First-principles data

formula & system & theory & remark & log10(r_net / s⁻¹) per site at 150 °C, competing reactions neglected & log10(r_net / s⁻¹) per site at 250 °C, competing reactions neglected & log10(r_net / s⁻¹) per site at 350 °C, competing reactions neglected \\
\hline
OH-terminated amorphous SiO2 (4.1 OH nm⁻²) & reaction O-H* + HfCp(NMe2)3 → O-Hf(C5H5)(NMe2)2* + HNMe2 (HfCp(NMe2)3 = (cyclopentadienyl)tris(dimethylamido)hafnium) at a full inhibitor layer of (dimethylamino)trimethylsilane (bound by SiMe3(NMe2) + H* → SiC3H9* + C2H7N; 2.8 per nm²), less one molecule per cell,, surface cell area 1.45 nm², p = 10 Pa & transition-state theory on optB88-vdW//r²SCAN+rVV10 & not checked against measurements; one patch of a glass that a learned potential made; the slab has a lower form; with estimated vibrations & 4.1 & 3.5 & 2.5 \\
bare Ru(0001) & reaction Ru(EtCp)2 → C14H17Ru* + H* (by C-H scission; Ru(EtCp)2 = bis(ethylcyclopentadienyl)ruthenium) at a full inhibitor layer of 2,2,6,6-tetramethyl-3,5-heptanedione (enol) (bound by Hthd → C11H19O2* + ½ H2; 1.9 per nm²), less one molecule per cell,, 1.57 nm² cell, gas at 10 Pa & transition-state theory on r²SCAN+rVV10 & not checked against measurements; assumes that the H is carried off; the inhibitors move aside, over an unknown barrier; with estimated vibrations & 3.0 & 4.1 & 3.9 \\
amorphous Si3N4 with 4.3×10¹⁴ cm⁻² NH2 and 4.3×10¹⁴ cm⁻² NH & reaction [C6H4N3]* + Mo(CO)6 → [C6H4N3]Mo(CO)5* + CO at a full inhibitor layer of benzotriazole (bound by benzotriazole + NH2* → C6H4N3* + NH3; 3.4 per nm²), less one molecule per cell,, surface cell area 1.16 nm², p = 10 Pa & transition-state theory on r²SCAN+rVV10 & not checked against measurements; an unconfirmed saddle; its edge-sharing tetrahedra may be unusually reactive; one patch of a glass that a learned potential made; the separated products may be too high; the slab has a lower form; with estimated vibrations & -9.2 & -7.4 & -6.2 \\